Compound; Symmetry; Case; Functional; Remark; Result
LaRu2Al2B; #123; after r2SCAN structural relaxation; r²SCAN + spin-orbit coupling; -; "(ρ₀λ)_a, constant mean free path 27.8 ×10⁻¹⁶ Ω m²; product of bulk resistivity and electron mean free path for current along c, with constant mean free path 19.6 ×10⁻¹⁶ Ω m²; resistivity × mean free path (constant MFP, based on direction-averaged conductivity) 24.4 ×10⁻¹⁶ Ω m²"
m-zirconia; -; oxygen-site vacancy paired with an oxygen-site vacancy, charge -1, spin 1/2, on the O site with 4 Zr at a mean 2.21 Å and the O site with 4 Zr at a mean 2.21 Å, about Ci symmetry, nucleus: Zr with 6 O at 2.05 to 2.29 Å, 3.36 Å from the atom with the most spin, mean of 2 alike; DD-PBE0 on HSE06 geometries; "hardly checked against measurements for such a metal; the orbital term is left out, and may be large; the isotropic part lacks core polarization"; axial hyperfine parameter b of ⁹¹Zr (defined by A∥ = a + 2b) -3.28 MHz
Pt2NiGe; #69; r2SCAN-relaxed structure, a < b < c; r²SCAN + spin-orbit coupling; -; average carrier speed at the Fermi level 2.46 ×10⁵ m/s
gas-phase silylation Ti(N(CH3)2)3Cp + SiH4 → Ti(N(CH3)2)3(SiH3) + CpH; -; -; ωB97M-V//ωB97X-D3(BJ); not checked against measurements; "enthalpy change of the reaction at 298 K 134.8 kJ/mol; Gibbs free energy of the products relative to the reactants at 100 °C and 1 bar 117.0 kJ/mol; Gibbs free energy of the products relative to the reactants at 200 °C and 1 bar 112.5 kJ/mol; Gibbs free energy of the products relative to the reactants at 300 °C and 1 bar 108.1 kJ/mol; Gibbs free energy of the products relative to the reactants at 400 °C and 1 bar 103.7 kJ/mol"
the gas-phase dissociative ionization e⁻ + SiCp → Si + Cp⁺ + 2 e⁻; -; -; ωB97M-V//ωB97X-D3(BJ); not checked against measurements; thermodynamic threshold energy at 0 K 11.40 eV
alpha-alumina; #167; beryllium substituting for aluminum, energetically preferred configuration in each charge state; HSE06; "the supercell may bias an open shell's anisotropy; not checked against measurements"; "minimum principal component of the elastic dipole tensor for q = 0 (positive = expansive) -2.7 eV; middle principal value of the elastic dipole tensor P_ij at q = 0 (positive = expands the crystal) -1.0 eV; maximum eigenvalue of the elastic dipole tensor P_ij for q = 0 (positive = expansive) 5.4 eV"
p(2×2)-O/Ir(111) (0.25 ML, fcc hollow); -; "surface Ir atom (bonded to 9 Ir, and to Cl of the adsorbate; 1.2 Å below the adsorbate-free surface's top heavy atom) beside reacted AlMeCl2 (split into AlCl2 (on Ir and O) and CH3 (on O)), coverage = 0.98/nm2"; PBEsol ΔSCF on r²SCAN+rVV10 geometries; "its lab check passed, but had no case like this; other products may be lower"; "binding energy E_b of the iridium 4f7/2 level with respect to the Fermi energy after calibration to one experimental line 60.46 eV; Ir 4f7/2 chemical shift referenced to the substrate's own Ir 4f7/2 line -0.35 eV"
α-quartz germanium dioxide; -; gallium substituting for germanium; DD-RSH-CAM; this method missed its lab check on levels; "no-phonon line energy for electron trapping by the defect in charge state 0 5.08 eV; E_rel (e⁻ capture at q = 0) 1.66 eV; mean phonon energy ħω for electron capture at q = 0 62 meV; lower-bound estimate of the Huang–Rhys parameter S for electron trapping in charge state 0 26.8; classical NMP barrier (e⁻ capture, initial charge state 0) 1.77 eV; PL peak position for radiative electron capture by the 0 charge state 3.42 eV"